Calculated properties

Mn5CuBi3 in P63/mcm; PBE; unit cell dimension a: 8.317 Å; c-axis length: 5.552 Å